DFT results

Formula & Symmetry & Case & Theory & Remark & Formation energy [eV] \\
\hline
layered CoLiO2 & R-3m & neutral Co_Li defect, biaxially strained by +2% in the (0001) plane, supercell of 28 atoms, pure-element chemical potentials & r²SCAN & doubtful: it includes the strain energy of another functional's geometry & 8.95 \\